Calculated properties

orthorhombic YNiIn<sub>2</sub> (Cmcm)
functional: r2SCAN
5p-projected electron count per In site in the occupied bands: 2.3
DOS-weighted average of E − E<sub>F</sub> over occupied In 5p states: -2.85 eV

monoclinic C<sub>12</sub>H<sub>12</sub>Cl<sub>2</sub>N<sub>2</sub>Pt (C2/c)
functional: r2SCAN+rVV10
avg. Bader charge (N): -1.25 e
avg. Bader charge (H): 0.08 e
avg. Bader charge (Pt): 0.73 e
avg. Bader charge (C): 0.16 e
avg. Bader charge (Cl): -0.54 e

orthorhombic Sr<sub>2</sub>Ca<sub>3</sub>Mg<sub>3</sub> (Immm)
functional: r2SCAN
compression modulus: 19 GPa

cubic Dy<sub>4</sub>CrGa<sub>12</sub> (Im-3m)
functional: r2SCAN
plasma energy: 3.98 eV
Fermi velocity v<sub>F</sub> (rms): 6.09 ×10⁵ m/s
figure of merit ρ<sub>0λ</sub>: 20.4 ×10⁻¹⁶ Ω m²
current spin polarization: -3 %

rhombohedral Li<sub>4</sub>RhH<sub>6</sub> (R-3c)
functional: r2SCAN
resistivity × MFP, worst axis: 21.2 ×10⁻¹⁶ Ω m²

tetragonal RhIrPt<sub>2</sub> (P4mm)
functional: r2SCAN
volume per atom: 14.6 A^3/atom

hexagonal V<sub>4</sub>GaC<sub>2</sub>Sb (P-6m2)
functional: r2SCAN
zz component of the Sb electric-field-gradient tensor in its principal axis system: -25.0 ×10²¹ V/m²
quadrupole asymmetry parameter for antimony: 0.00
magnitude of the Sb quadrupole coupling constant: 328 MHz
position of the highest-frequency peak in the antimony NQR spectrum: 98.4 MHz

orthorhombic Y<sub>2</sub>Pt<sub>2</sub>Al (Immm)
functional: r2SCAN
450 nm reflectance: 39 %
550 nm reflectance: 55 %
633 nm reflectance: 60 %
650 nm reflectance: 61 %

tetragonal CeRh<sub>2</sub>Si<sub>2</sub> (I4/mmm)
functional: r2SCAN
5d-projected electron count per Ce site in the occupied bands: 2.3
DOS-weighted average of E − E<sub>F</sub> over occupied Ce 5d states: -2.95 eV
4f-projected electron count per Ce site in the occupied bands: 1.1
DOS-weighted average of E − E<sub>F</sub> over occupied Ce 4f states: -0.55 eV
4d-projected electron count per Rh site in the occupied bands: 8.3
DOS-weighted average of E − E<sub>F</sub> over occupied Rh 4d states: -3.41 eV

monoclinic Ca<sub>2</sub>AuAl (P2<sub>1</sub>/m)
functional: r2SCAN
zz component of the Al electric-field-gradient tensor in its principal axis system: 0.44 ×10²¹ V/m²
quadrupole asymmetry parameter for aluminum: 0.56
magnitude of the Al quadrupole coupling constant: 1.56 MHz
position of the highest-frequency peak in the aluminum NQR spectrum: 0.444 MHz

Hf2TiAl (P4/mmm)
functional: r2SCAN
magnitude of the Ti quadrupole coupling constant: 17.0 MHz
position of the highest-frequency peak in the titanium NQR spectrum: 3.64 MHz
zz component of the Al electric-field-gradient tensor in its principal axis system: -0.47 ×10²¹ V/m²
quadrupole asymmetry parameter for aluminum: 0.08
magnitude of the Al quadrupole coupling constant: 1.68 MHz
position of the highest-frequency peak in the aluminum NQR spectrum: 0.502 MHz

orthorhombic SrMgNi<sub>2</sub>In<sub>4</sub> (Amm2)
functional: r2SCAN
DOS at the Fermi level: 0.39 per eV per atom

orthorhombic Pr<sub>3</sub>IrO<sub>7</sub> (Cmcm)
functional: r2SCAN
electron DOS mass m<sub>de</sub>: 6.2 m_e
conduction-band effective DOS at 300 K: 3.9e+20 cm^-3
energy difference from the first conduction band to the next with the same spin: 0.00 eV
hole effective mass m<sub>p</sub>*: 5.2 m_e
effective hole mass for density of states calculations: 6.8 m_e
hole effective density of states (Nv) at 300 K: 4.5e+20 cm^-3

monoclinic SrCa<sub>2</sub>SnSe<sub>4</sub> (P2/m)
functional: r2SCAN+rVV10
average Bader volume of Sr: 18.9 Å³
average Bader volume of Ca: 14.1 Å³
average Bader volume of Sn: 24.2 Å³
average Bader volume of Se: 37.1 Å³

rhombohedral Ru<sub>3</sub>Se<sub>8</sub> (R-3)
functional: r2SCAN
formation energy from the elements: -0.36 eV/atom

Sr3AsP (C2/c)
functional: r2SCAN+rVV10
zz component of the P electric-field-gradient tensor in its principal axis system: 2.25 ×10²¹ V/m²
quadrupole asymmetry parameter for phosphorus: 0.49

triclinic C<sub>15</sub>H<sub>15</sub>N<sub>3</sub>OS (P-1)
functional: HSE06
computed VBM–CBM gap: 3.30 eV

monoclinic LiWMoO<sub>3</sub>(PO<sub>4</sub>)<sub>2</sub> (Cm)
functional: HSE06
computed VBM–CBM gap: 2.47 eV

stibnite Sb2S3 (Pnma)
functional: r2SCAN+rVV10 shifted to the HSE06 gap
RI at 589 nm (along a): 3.56
index of refraction for b-polarized light (589 nm): 4.54
real part of the refractive index for E ∥ c at 589 nm: 4.36
measured: refractive index = 4.49 (stibnite, single crystal, at 589 nm, smaller of two measured principal indices), refractive index = 3.308 (at 1550 nm, crystalline state, ellipsometry)

triclinic CsBiHg<sub>2</sub>Br<sub>8</sub> (P-1)
functional: r2SCAN+rVV10
volume per atom: 35.5 A^3/atom

monoclinic IrBiSb (P2<sub>1</sub>/c)
functional: r2SCAN
CIE L*: 76
CIELAB a* (+ red, − green): 1
CIELAB b*: -2
metric chroma C*<sub>ab</sub>: 2

monoclinic C<sub>8</sub>H<sub>13</sub>ClN<sub>2</sub>O<sub>4</sub>Pd (P2<sub>1</sub>/m)
functional: r2SCAN+rVV10
avg. Bader charge (N): -1.35 e
avg. Bader charge (H): 0.10 e
avg. Bader charge (Pd): 0.62 e
avg. Bader charge (C): 0.22 e
avg. Bader charge (O): -1.06 e
avg. Bader charge (Cl): 3.30 e

LaMgPd2Zn2 (P-3m1)
functional: r2SCAN
width of the energy range where the principal components of Re ε differ in sign: 0.00 eV
average imaginary part of the interband relative permittivity (800–2500 nm): 40

hexagonal HfCoAl (P-62m)
functional: r2SCAN
magnitude of the Al quadrupole coupling constant: 3.78 MHz
position of the highest-frequency peak in the aluminum NQR spectrum: 1.12 MHz